| Formula | Space group | Case | Functional | Remark | Result |
|---|---|---|---|---|---|
| trigonal Cl6 Cs1 Pb1 Tl1 | P312 | +1% equibiaxial strain in (112̄0) | PBEsol | - | calculated smallest direct gap 2.189 eV |
| cubic Cu2 Ge1 | Fm3̄m | - | WC | - | wavenumber of the lowest-lying optical phonon at the Brillouin zone centre (negative if imaginary) 155.7 cm⁻¹ |
| tetragonal Au1 O2 Rb5 Te1 | P4/mmm | in the unit cell of Rb₅AgO₂Te | HSE06 | - | wavenumber of the lowest-lying optical phonon at the Brillouin zone centre (negative if imaginary) 43.38 cm⁻¹ |
| cubic Fe1 O3 Pb1 | Pm3̄m | - | WC | - | mean atomic volume 11.3 Å³ per atom |
| rhombohedral Pb1 S5 Sn4 | R3̄m | - | PET-OMat-S (machine-learned potential) | without LO-TO splitting | ω_max(Γ) 228 cm⁻¹ |
| orthorhombic Hf1 In2 Y2 | Immm | - | AM05 | - | average DOS within approximately ±0.2 eV of the Fermi level 1.124 states/eV per atom |
| hexagonal Cu2 Ga2 Lu1 Zr1 | P6̄m2 | - | HSE06 | - | formation energy per atom -0.51 eV per atom |
| tetragonal Ca1 N2 O4 Ta2 Zn1 | I4̄2m | - | r2SCAN | - | formation energy per atom -2.10 eV per atom |
| Mo2Pt3Ni | P-6m2 | - | LDA | - | formation energy per atom -0.15 eV per atom |
| rhombohedral Be1 K1 P2 Rb3 | R3m | - | PBEsol | doubtful | mean clamped-ion dielectric constant 4.523; directionally averaged long-wavelength refractive index 2.127 |
| TiRuAl2 | P-6m2 | - | r2SCAN | - | Debye temperature derived from elastic moduli 540.7 K |
| cubic Nb1 Ru2 | Fd3̄m | - | PBEsol | without LO-TO splitting | ω_max(Γ) 305 cm⁻¹ |